Calculated properties

With GGA-PBEsol, we obtain for the point defect Ge_{Cd}[0] in Na2CdGeO4 (I-4) (40-atom cell, from the pure elements) a ΔEf of 0.58 eV. Calculations on Sb substituting for S (next to 1 Bi and 2 In) in Bi2InS4I (C2/m) (1 in 24) with GGA-PBEsol (remark: doubtful: the moment doesn't fit the electron count, so bands are partly filled on this k-mesh) yield a total magnetic moment per cell of 0.500 μ_B and a max. atomic spin moment ms of 0.092 μ_B. With rMS-RPBEl, we obtain for the (010) surface of Bi2S2Se (Immm) (13.8 Å film) a theoretical bandgap of 1.10 eV. Calculations on the (10-10) surface of La3PdSn3Ge2 (P-62m) (19.8 Å film) with HSE yield a WF of 2.61 eV. Calculations on the (100) surface of Hf2Zn2Ga (P4/mbm) (6.4 Å film) with GGA-PBEsol yield a near-Fermi-level density of states (DOS, window half-width ≈ 0.2 eV) of 0.657 states/eV per atom. With r²SCAN, we obtain for the (100) surface of Ba2InO4 (I4/mmm) (10.5 Å film) an avg. NN distance rNN of 2.262 Å, a slab thickness d between the centres of the outermost atoms of 8.704 Å and a smallest interatomic separation of 2.098 Å. Calculations on AgCr4MnSe8 (I-4m2) with HSE yield a max. atomic spin moment ms of 4.405 μ_B. Calculations on the point defect Hf_{Ta} (3-fold site) in hexagonal perovskite Ba5Ta4O15 (1 in 4) with DFT-LDA (remark: doubtful: it includes the strain energy of another functional's geometry) yield a substitution energy E_sub of 1.56 eV. Calculations on a neutral Ag vacancy in Cs5AgO2Te (P4/mmm) (36-atom cell) with r2SCAN+D4 yield a total magnetic moment per cell of 1 μ_B and a max. atomic spin moment ms of 0.311 μ_B. With r²SCAN, we obtain for the (001) surface of V4SiSe8 (F-43m) (5.0 Å film) a magnetic moment per atom of 0.62 μB/atom. Calculations on Hg substituting for In (site 2 of 2) in CaIn2TiO6 (R3) (1 in 14) with r2SCAN+D3(BJ)-ATM yield a total magnetic moment per cell of 1 μ_B and a max. atomic spin moment ms of 0.165 μ_B. With r2SCAN+SOC, we obtain for the point defect Si_{i}[0] in Sr2Zn3Al4Si (P-4m2) (30-atom cell, from the pure elements) (remark: doubtful: it includes the strain energy of another functional's geometry) a ΔEf of 2.84 eV.